DFT results

Zn3SSeTe (space group P3m1), -1.5% biaxial strain in the (11-20) plane | Stillinger-Weber (force field) | strain energy per atom: 4.850 meV atom⁻¹ | half-trace of the in-plane stress tensor (compression negative): -2.199 GPa
Ga2 Sc1 Zr1 (space group No. 47), (001)-plane biaxial strain: -1% | MACE-MPA-0 (machine-learned potential) | strain energy per atom: 1.976 meV atom⁻¹ | half-trace of the in-plane stress tensor (compression negative): -1.665 GPa
Cu1 In5 S4 Se4 (space group No. 35), ε_[010] = -3%, uniaxial | PET-OMat-S+D3(BJ) (machine-learned potential) | strain energy per atom: 3.504 meV atom⁻¹ | axial stress under uniaxial loading (tensile positive): -1.510 GPa
WMoIrAg (space group Pmm2), +1.6% uniaxial strain along [100] | PET-OMat-S (machine-learned potential) | strain energy per atom: 4.217 meV atom⁻¹ | axial stress under uniaxial loading (tensile positive): 4.965 GPa
Na3 Nb2 O9 Ta1 (space group No. 164), biaxially strained by +3% in the (0001) plane, cell otherwise fixed | SevenNet-l3i5 (machine-learned potential) | strain energy per atom: 28.17 meV atom⁻¹ | half-trace of the in-plane stress tensor (compression negative): 11.12 GPa
Al1 Ti1 (space group No. 187), biaxially strained by +1.6% in the (11-20) plane, cell otherwise fixed | EAM (force field) | strain energy per atom: 4.122 meV atom⁻¹ | half-trace of the in-plane stress tensor (compression negative): 2.248 GPa
Hg3 Se2 Te3 Zn2 (space group No. 160), ε_[11-20] = +2.4%, uniaxial | Stillinger-Weber (force field) | strain energy per atom: 2.501 meV atom⁻¹ | axial stress under uniaxial loading (tensile positive): 1.197 GPa
Sn9Si3O16 (space group C222), +3% biaxial strain in the (001) plane | DFT (r2SCAN) | strain energy per atom: 14.25 meV atom⁻¹ | half-trace of the in-plane stress tensor (compression negative): 4.731 GPa
As5 Ga3 In2 (space group No. 160), (0001)-plane biaxial strain: +0.75% | PET-MAD-S 1.6+D3(BJ) (machine-learned potential) | strain energy per atom: 1.066 meV atom⁻¹ | half-trace of the in-plane stress tensor (compression negative): 0.930 GPa
Hf1 O8 Ti1 Zr2 (space group No. 111), ε_[001] = -1%, uniaxial | DFT-PBEsol | strain energy per atom: 1.123 meV atom⁻¹ | axial stress under uniaxial loading (tensile positive): -3.407 GPa
Mg2CdZn3O6 (space group R3), +1.2% uniaxial strain along [0001] | DFT-PBEsol | strain energy per atom: 0.558 meV atom⁻¹ | axial stress under uniaxial loading (tensile positive): 1.320 GPa
In1 S1, freestanding sheet, uniaxial strain of +1.6% in the sheet plane, transverse to the shortest primitive vector | DFT (r2SCAN) | strain energy per atom: 1.536 meV atom⁻¹ | 2D uniaxial stress σ (positive in tension): 0.939 N/m
AgCuAl (space group C2/m), +1.5% biaxial strain in the (001) plane | PET-OMAD-S (machine-learned potential) | strain energy per atom: 1.345 meV atom⁻¹ | half-trace of the in-plane stress tensor (compression negative): 0.869 GPa
Ge1 Si2 Sn1 (space group No. 8), biaxially strained by +1% in the (001) plane, cell otherwise fixed | SevenNet-0 (machine-learned potential) | strain energy per atom: 1.855 meV atom⁻¹ | half-trace of the in-plane stress tensor (compression negative): 1.176 GPa
Si11GeN16 (space group P1), +1% uniaxial strain along [001] | GFN1-xTB (tight binding) | strain energy per atom: 0.832 meV atom⁻¹ | axial stress under uniaxial loading (tensile positive): 2.326 GPa
wurtzite BeO (space group No. 186), (0001)-plane biaxial strain: -1% | DFT (r2SCAN) | strain energy per atom: 2.495 meV atom⁻¹ | half-trace of the in-plane stress tensor (compression negative): -5.707 GPa
hcp Ru (space group P63/mmc), +1.5% biaxial strain in the (0001) plane | GFN1-xTB (tight binding) | strain energy per atom: 9.199 meV atom⁻¹ | half-trace of the in-plane stress tensor (compression negative): 6.291 GPa
Nb1 Rh1 (space group No. 51), sheared by +1.5% between the [010] and [100] axes | PET-MAD-S 1.6 (machine-learned potential) | strain energy per atom: 0.526 meV atom⁻¹ | σ_shear: 0.680 GPa
Co1 Cu6 Pt1 (space group No. 187), (0001)-plane biaxial strain: +1.5% | MACE-MPA-0 (machine-learned potential) | strain energy per atom: 4.707 meV atom⁻¹ | half-trace of the in-plane stress tensor (compression negative): 3.876 GPa
Al1 Ga4 N5 (space group No. 119), (100)-plane biaxial strain: -0.75% | SevenNet-l3i5 (machine-learned potential) | strain energy per atom: 1.515 meV atom⁻¹ | half-trace of the in-plane stress tensor (compression negative): -2.825 GPa
Nb1 P2 Ta1 (space group No. 44), (100)-plane biaxial strain: +1% | WC | strain energy per atom: 3.287 meV atom⁻¹ | half-trace of the in-plane stress tensor (compression negative): 3.276 GPa
Al2 C4 Ti3 V3 (space group No. 156), sheared by +2.25% between the [0001] and [1-100] axes | MACE-MPA-0 (machine-learned potential) | strain energy per atom: 2.370 meV atom⁻¹ | σ_shear: 2.845 GPa
Pb5S4Se (space group R-3m), +0.8% uniaxial strain along [1-100] | DFT-PBE | strain energy per atom: 0.316 meV atom⁻¹ | axial stress under uniaxial loading (tensile positive): 0.482 GPa
Bi2 Ni1 Ru1 (space group No. 164), (0001)-plane biaxial strain: -0.8% | MACE-MPA-0 (machine-learned potential) | strain energy per atom: 0.984 meV atom⁻¹ | half-trace of the in-plane stress tensor (compression negative): -0.980 GPa
K1 La1 S4 Si1 (space group No. 11), biaxially strained by +2.4% in the (001) plane, cell otherwise fixed | vdW-DF-C09 | strain energy per atom: 7.350 meV atom⁻¹ | half-trace of the in-plane stress tensor (compression negative): 1.881 GPa
Bi1 Sn1 (space group No. 119), (100)-plane biaxial strain: +1.2% | PET-OMat-S (machine-learned potential) | strain energy per atom: 0.522 meV atom⁻¹ | half-trace of the in-plane stress tensor (compression negative): 0.383 GPa
P2 Pb1 Sn1 (space group No. 160), (0001)-plane biaxial strain: +3% | DFT (LDA) | strain energy per atom: 14.21 meV atom⁻¹ | half-trace of the in-plane stress tensor (compression negative): 2.410 GPa
Mo1 S4 W1, freestanding sheet, biaxially strained in plane by -0.5% | DFT (r2SCAN) | strain energy per atom: 0.964 meV atom⁻¹ | avg. in-plane σ_2D (tension > 0): -0.941 N/m
Au3Ag2Sn (space group C2/m), +1.2% biaxial strain in the (001) plane | DFT-PBEsol (remark: doubtful) | strain energy per atom: 3.585 meV atom⁻¹
ZnCdTe2 (space group P3m1), -1.5% uniaxial strain along [11-20] | PET-OMat-S (machine-learned potential) | strain energy per atom: 1.004 meV atom⁻¹ | axial stress under uniaxial loading (tensile positive): -0.655 GPa
O4 Ti1 Zr1 (space group No. 7), ε_[100] = +0.75%, uniaxial | PET-MAD-S 1.6+D3(BJ) (machine-learned potential) | strain energy per atom: 0.487 meV atom⁻¹ | axial stress under uniaxial loading (tensile positive): 1.916 GPa
Al1 As1 Ga1 Sb1 (space group No. 160), (0001)-plane biaxial strain: +1.6% | r2SCAN+rVV10 | strain energy per atom: 5.900 meV atom⁻¹ | half-trace of the in-plane stress tensor (compression negative): 2.250 GPa